Calculated properties

Calculations on H bound to the Al vacancy in niobium trialuminide in I4/mmm, #139 (symmetry-distinct Al site of lowest energy, 2 H–Nb and 2 H–Al contacts, vacancy creation included, H2 gas and elemental Al as reservoirs) with r²SCAN (remark: not checked against measurements) yield a solution energy (without zero-point energy) of 2.08 eV.
With CCSD(T)//ωB97X-D3(BJ), we obtain for dissociative ionization of gaseous SeH(CF3) to SeH⁺ + CF3 + 2e⁻ by electron impact (remark: not checked against measurements) a thermochemical threshold energy at 0 K of 12.46 eV.
With HSE, we obtain for a nearest-neighbor C_i–H_i pair in carbon in Fd-3m, #227 (lowest formation energy configuration for each q) a lowest principal value of the elastic dipole (positive if it expands the crystal) (charge +1, Fermi level at the valence band top) of 21.5 eV, a middle principal value of the elastic dipole (positive if it expands the crystal) (charge +1, Fermi level at the valence band top) of 26.8 eV and a highest principal value of the elastic dipole (positive if it expands the crystal) (charge +1, Fermi level at the valence band top) of 60.5 eV.
Calculations on the SiGe model cluster SiH2(OH)-GeH3 at the second transition state of its silicon–germanium bond scission by HF in aqueous medium (3 further explicit waters, etchant at 1 mol/L, associative path; at this point: Si-Ge breaks) with B3LYP-D4/C-PCM yield a Si-Ge distance (bond to the leaving group) of 3.373 Å and a magnitude of the imaginary frequency of 66 cm-1.
Calculations on a Si atom (bonded to 3 Si at 2.38 to 2.40 Å; 0.0 Å from the defect's centre; 0.2 Å into the Si from the Si/SiO2 interface at the channel's lower face) at a Si dangling bond (backed by three Si) (charge -1; 0.2 Å into the Si from the Si/SiO2 interface at the channel's lower face) in a stack of HfO2/SiO2/Si(001) structure with nitridation of the SiO2 layer with PBEsol ΔSCF on HSE06 geometries (remark: atoms' shifts narrowly missed their lab check; one small model of the interface; the frozen core made Si's shifts 12% too large in test molecules) yield a core-level Si 2p binding-energy shift (relative to the same atom without the defect) of -1.21 eV, an initial-state part of the Si 2p shift (relative to the same atom without the defect) of -0.96 eV and a final-state (screening) part of the Si 2p shift (relative to the same atom without the defect) of -0.25 eV.
Calculations on Ge at the Σ3 (112)[1-10] symmetric tilt grain boundary in bcc Mo (substituting on the most compressed Mo site, one solute atom per 0.73 nm²) with r²SCAN (remark: this method missed its lab check) yield a segregation energy from a substitutional site in bulk Mo (negative if bound) of 0.04 eV.
Calculations on a Xe atom (no bond to the surface) of reacted XeF2 (split into Xe (with no bond to the surface) and 2 × F (on Si)) on amorphous Si3N4 with NH2 and NH surface densities of 4.3 and 4.3 nm⁻², respectively (adsorbate coverage of 0.86 per nm²) with r²SCAN on r²SCAN+rVV10 geometries (remark: one small patch, and a learned potential made the glass; the surface is metastable, as it has a lower form; other products may be lower) yield a Bader charge of Xe (ground state) of 0.01 e, a Bader charge of Xe (with the core hole, counting its charge) of 0.98 e and an adsorbate's gain of Bader electrons with the core hole (which overstates the charge transfer) of 0.06.
Calculations on thermal ALD of Rh on Rh(111) from Rh(EtCp)(CO)2, then O2 (doses: 10 Pa for 2 s then 100 Pa for 10 s, with 5 s purges) with a mean-field microkinetic model on r²SCAN+rVV10//rev-vdW-DF2 (worse than guessing on published processes) (remark: this model missed its lab check; the model has no sink for the precursor's carbon, so any that stays limits growth; the slab's lower magnetic state isn't used; no growth of Rh, with solid C favoured; that may be false, as this functional puts deposition too far uphill) yield a net Rh growth per cycle (100 °C) of 0.00 atoms/nm².
Calculations on H⁺ elimination from SiH2I⁺ in vacuum to yield SiHI with ωB97M-V//ωB97X-D3(BJ) (remark: not checked against measurements) yield a dissociation energy at 0 K of 8.28 eV.
Calculations on a perovskite-type SrTiO3/BaTiO3 superlattice with (111) interfaces (alternating 1 and 1 cation layers, zero stress, space group R3m, pseudocubic axes with a ≤ b ≤ c) with GGA-PBEsol (remark: the same calculation in PBEsol on the r2SCAN+rVV10 structure missed its lab check) yield an optical permittivity along a of 6.11, an optical permittivity along b of 6.11 and an optical permittivity along c of 6.11.
With r²SCAN+rVV10, we obtain for an isolated slab of 6 cation layers cleaved from bulk Fm-3m fluorite CeO2 parallel to (100) (each surface carrying 1 added H2O per 29 Å²) (remark: not checked against measurements; sensitive to the arrangement of H) a magnitude of the difference between its faces' vacuum levels of 0.00 eV and a change in ionisation energy from the bare film (from the bulk band edge, mean of both faces) of -0.87 eV.
With rev-vdW-DF2//r²SCAN+rVV10, we obtain for the reaction O-H* + (O)2TaCl3* → (O)3TaCl2* + HCl (later ligand exchange; following O-H* + TaCl5 → O-TaCl4* + HCl and then O-H* + O-TaCl4* → (O)2TaCl3* + HCl; the grafted Ta is bonded to two O of the surface) on amorphous SiO2 with 4.1 OH per nm² (1.45 nm² cell) (remark: not checked against measurements; may be largely strain; one patch of a glass that a learned potential made) a reaction energy (to the separated products) of 0.79 eV, a reaction energy (to the adsorbed products, before desorption) of 0.55 eV and a desorption energy of the gaseous product of 0.24 eV.
Calculations on a gain peak (mostly the antisymmetric deformation of CH3 bonded to Si) in the infrared difference spectrum (after less before, reacting groups only, field normal to the surface, 20 cm-1 line width) of the step O-H* + SiMe3(NMe2) → O-SiMe3* + HNMe2 on OH-terminated monoclinic HfO2(001) (7.6 bridging OH nm⁻²) (1.1 nm² surface cell) with r²SCAN+rVV10 (remark: not checked against measurements; the product may have lower forms) yield an infrared intensity gained (per cell, as that of one line of the same height) of 6.1 km/mol.
Calculations on wurtzite Al0.67Sc0.33N with B on 16.7% of the cation sites ((0001) film at -3% biaxial strain, one quasi-random Al24Sc16B8N48 cell, uniform polarization reversal through the layered hexagonal structure) with LDA yield a spontaneous polarization (half the charge switched along c) of 119.1 μC/cm².
With TASK, we obtain for a Ga vacancy near the interface of Al2O3 on GaN(0001) (interface 1: Ga-polar GaN(0001) against Al2O3, site 3.4 Å into GaN with 4 N neighbours) (remark: one site in one model; the defect moves or rebonds away from this site; includes a wider rearrangement of the stack; not converged with the cell's size; the same calculation in HSE06 missed its lab check) a transition level above valence band of GaN (+3/+2) of 0.94 eV and a transition level above valence band of GaN (+2/-3) of 1.29 eV.
With transition-state theory on r²SCAN+rVV10, we obtain for the reaction HfCl4 → HfCl3* + Cl* on clean amorphous Al2O3 (cell footprint 1.11 nm², gas pressure set to 10 Pa) (remark: this method missed its lab check on sticking probabilities; one patch of a glass that a learned potential made) a Arrhenius activation energy of the reaction from the adsorbed state (250 °C) of 0.47 eV, a log10 of the prefactor of the reaction from the adsorbed state in s⁻¹ (250 °C) of 12.2, a log10 of the rate constant of the reaction from the adsorbed state in s⁻¹ (250 °C) of 7.7, a log10 of the reverse rate constant in s⁻¹ (250 °C) of 5.9 and a log10 of the forward rate per site in s⁻¹, ignoring the reverse reaction (250 °C) of 4.1.
Calculations on a surface Zn atom (bonded to 3 O, and to Cl of the adsorbate; 1.7 Å below the adsorbate-free surface's top heavy atom) beside reacted SiHCl3 (split into Cl2HSi (on O and Zn) and Cl (on Ga)) on bare a-InGaZnO4 surface (adsorbate coverage of 0.86 per nm²) with r²SCAN+rVV10 (remark: one small patch, and a learned potential made the glass; other products may be lower) yield a shortest bond length Zn-O of 1.88 Å, a longest bond length Zn-O of 1.99 Å and a bond length Zn-Cl (to the adsorbate) of 2.42 Å.
With r²SCAN, we obtain for a Ga atom (bonded to 4 O; 3.61 Å from the defect) at interstitial H (charge -1; as H on metal; nearest metals Zn at 1.6 Å, In at 1.9 Å, In at 3.0 Å, Zn at 3.3 Å and Zn at 3.3 Å) in amorphous InGaZnO_x (In/Ga/Zn molar ratio 2/2/1) (remark: such values missed their lab check; a learned potential made the glass; usually not the lowest form at this charge; includes a lasting rearrangement of the glass) a quadrupole coupling C_Q of ⁷¹Ga of 21.2 MHz and a field-gradient asymmetry η of 0.26.
With rev-vdW-DF2, we obtain for the decomposition of chemisorbed or physisorbed Al(C2H5)2I to surface-bound Al(C2H5)2 and I on Al/Sc-terminated Al3Sc(111) (remark: this method missed its lab check; no saddle, as the path falls straight to the products) an energy of the proposed path's top relative to the gas-phase reactant of -1.95 eV.
Calculations on interstitial O in amorphous In-Ga-Zn oxide (In:Ga:Zn = 2:3:1) (at a site where it rests at charge 0 as a peroxide ion, with O bonded to In at 2.10 Å, In at 2.13 Å, and O bonded to Ga at 1.91 Å, In at 2.33 Å, Fermi level at the conduction band minimum, against ½O2) with HISS (remark: a learned potential made the glass; not checked against measurements, and a related check on crystals missed; a single hole may be bound too weakly; one site in one model; a lower form of another sort isn't counted) yield a formation energy (charge -1) of 0.23 eV.
Calculations on the Ni vacancy on Al/Ni-terminated D513 Ni2Al3(01-11) (unreconstructed surface, lowest-energy termination) with PBEsol + transition-state theory with r²SCAN vibrations (remark: the same calculation in r2SCAN missed its lab check on pure metals' adatoms; a lower path may exist; this ideal face wouldn't be stable in equilibrium) yield a log10 of the defect's own diffusion coefficient in cm²/s at 300 °C (across [100]) of -23.8.
With HSE, we obtain for a nearest-neighbor Ga_Si–V_Si pair in silicon (charge 0, spin 1/2, about Cs symmetry, nucleus: Si with 3 Si at 2.34 to 2.35 Å, with the most spin) (remark: the isotropic part lacks core polarization) an isotropic ²⁹Si hyperfine coupling a of -307 MHz and an axial ²⁹Si hyperfine coupling b (A∥ = a + 2b) of -54.9 MHz.
Calculations on a Zn atom (bonded to 5 O; 3.95 Å from the defect) at an O vacancy (charge +2; the missing O was bonded to 4 In; nearest metals In at 2.4 Å, In at 2.6 Å, In at 2.6 Å, In at 2.7 Å and Ga at 3.8 Å) in amorphous InGaZnO_x (In/Ga/Zn molar ratio 3/2/1) with r²SCAN (remark: such values missed their lab check; a learned potential made the glass) yield a quadrupole coupling C_Q of ⁶⁷Zn of 18.7 MHz and a field-gradient asymmetry η of 0.47.
Calculations on cobalt on the ruthenium sublattice at the γus configuration for (0001) slip by 1/3[1-100] in ruthenium in P63/mmc, #194 with r²SCAN yield a Bader charge of Co (on the site nearest the fault plane) of 0.24 e, a distance from Co to its nearest atom (on the site nearest the fault plane) of 2.607 Å, a Bader charge of Co (far from the fault) of 0.20 e, a distance from Co to its nearest atom (far from the fault) of 2.621 Å and a relaxation volume (far from the fault) of -2.3 Å³.